{"formula": "RbYbSe2", "sg": "No. 194", "xc": "HSE06 hybrid DFT", "electron band mass [m_0]": 0.49}
{"formula": "RbYIn2I6", "sg": "R3", "xc": "HSE06 hybrid DFT", "remark": "doubtful", "electron band mass [m_0]": 1.82}
{"formula": "Na2La2BiCl5", "sg": "No. 139", "xc": "HSE06+D3(BJ)", "electron band mass [m_0]": 0.18}
{"formula": "zirconium trisulphide (ZrS3)", "sg": "No. 11", "case": "[001] axis strained uniaxially by -2.25%", "xc": "rev-vdW-DF2", "remark": "doubtful: two programs disagree under rev-vdW-DF2", "electron band mass [m_0]": 0.81}
{"formula": "Ba2AuS2Br", "sg": "No. 166", "xc": "HSE06 hybrid DFT", "electron band mass [m_0]": 0.63}
{"formula": "CdB2O4", "sg": "I4/m", "case": "-3.6% uniaxial strain along [001], other dimensions held", "xc": "HSE06 hybrid DFT", "electron band mass [m_0]": 0.64}
{"formula": "InGa4Al2As7", "sg": "No. 160", "xc": "r2SCAN meta-GGA", "electron band mass [m_0]": 0.06}
{"formula": "niobium(V) fluoride (NbF5)", "sg": "No. 85", "case": "P = 1.5 GPa", "xc": "vdW-DF", "electron band mass [m_0]": 3.30}
{"formula": "ZnAl4Sb4S", "sg": "No. 160", "case": "lattice fixed to that of ZnAl4As4S", "xc": "HSE06 hybrid DFT", "electron band mass [m_0]": 0.24}
{"formula": "calcium dicarbide (CaC2)", "sg": "No. 139", "case": "ε_biax = -3.6% in the (110) plane, all other strains zero", "xc": "DFT (PBEsol)", "remark": "doubtful", "electron band mass [m_0]": 0.38}
{"formula": "Al2OTe2", "sg": "Imm2", "xc": "rMGGAC", "electron band mass [m_0]": 0.43}
{"formula": "Nb3TeI7", "sg": "No. 156", "case": "[11-20] axis strained uniaxially by -0.8%", "xc": "r2SCAN+D3(BJ)", "electron band mass [m_0]": 0.90}
{"formula": "Mg2RuH6", "sg": "No. 225", "xc": "r2SCAN-L", "electron band mass [m_0]": 0.75}
{"formula": "BeCd4S5", "sg": "No. 82", "xc": "HSE06 hybrid DFT", "electron band mass [m_0]": 0.20}
{"formula": "Al4ZrGeS10", "sg": "No. 38", "case": "(100)-plane biaxial strain: +1%", "xc": "GLLB-SC", "remark": "doubtful", "electron band mass [m_0]": 0.62}
{"formula": "Fr3KBr4", "sg": "No. 65", "case": "[010] axis strained uniaxially by +1.5%", "xc": "HSE06 hybrid DFT", "electron band mass [m_0]": 0.36}
{"formula": "Cs5LiSbAs", "sg": "R3m", "xc": "DFT (PBEsol)", "electron band mass [m_0]": 0.18}
{"formula": "wolframite-type indium orthovanadate", "sg": "No. 13", "case": "(100)-plane biaxial strain: +2%", "xc": "r2SCAN meta-GGA", "remark": "doubtful", "electron band mass [m_0]": 2.61}
{"formula": "SnGe2O6", "sg": "No. 162", "xc": "TASK", "electron band mass [m_0]": 0.26}
{"formula": "tetragonal strontium tin oxide", "xc": "rMS-RPBEl", "electron band mass [m_0]": 0.29}
{"formula": "Zr3TiO8", "sg": "No. 215", "xc": "r2SCAN+rVV10", "remark": "doubtful", "electron band mass [m_0]": 2.02}
{"formula": "C5FeO5", "sg": "No. 15", "xc": "rVV10", "electron band mass [m_0]": 4.64}
{"formula": "SrGe2I6", "sg": "C2/m", "case": "-1% biaxial strain in the (001) plane", "xc": "r2SCAN meta-GGA", "electron band mass [m_0]": 0.47}
{"formula": "InAl5As3P3", "sg": "No. 156", "xc": "DFT (PBEsol)", "electron band mass [m_0]": 0.33}
{"formula": "HfSi5N8", "sg": "No. 82", "xc": "GFN1-xTB (tight binding)", "electron band mass [m_0]": 4.36}
{"formula": "Al3Ga3S6TeSe2", "sg": "No. 8", "case": "(001)-plane biaxial strain: +3%", "xc": "BLYP+D3(BJ)", "remark": "doubtful", "electron band mass [m_0]": 0.29}
{"formula": "Rb2Li2ZrS4", "sg": "No. 5", "xc": "DFT (PBEsol)", "remark": "doubtful", "electron band mass [m_0]": 1.70}
{"formula": "MgHgZnTe3", "sg": "No. 44", "xc": "r2SCAN meta-GGA", "electron band mass [m_0]": 0.10}
{"formula": "chalcopyrite-type CuPN2", "case": "(100)-plane biaxial strain: +1.6%", "xc": "DFT (PBEsol)", "electron band mass [m_0]": 0.41}
{"formula": "GeBr4", "sg": "C2/c", "case": "at 8 GPa", "xc": "DFT-LDA", "electron band mass [m_0]": 0.99}
{"formula": "W3MoO12", "sg": "No. 107", "case": "(110)-plane biaxial strain: -2%", "xc": "r2SCAN meta-GGA", "remark": "doubtful", "electron band mass [m_0]": 0.26}
{"formula": "CTe2", "sg": "Pa-3", "xc": "r2SCAN+rVV10", "electron band mass [m_0]": 1.88}